amorphous In-Ga-Zn-O (In:Ga:Zn = 3:1:2), O atom (neighbours Zn at 1.95 Å (which has 4 O), In at 2.03 Å (5 O), In at 2.09 Å (5 O)), defect-free cell from quench 4, reconstructed into a lower-energy geometry, 1 eV spectral smearing, energy scale anchored to the experimental peak of ZnO by LAK with a full core hole on r2SCAN geometries (remark: such values missed their lab check; a learned potential made the glass) → X-ray absorption onset E<sub>onset</sub> at the O K edge (0.25 Mb criterion) 531.09 eV, O K-edge absorption centroid position in the 528–548 eV window 538.42 eV, O K-edge XAS peak position (1st of 4 peaks) 532.8 eV, O K-edge XAS peak position (peak 2 of 4) 535.8 eV, oxygen K-edge NEXAFS peak position (3rd peak out of 4) 544.7 eV, position of the 4th of 4 absorption peaks at the O K edge 546.9 eV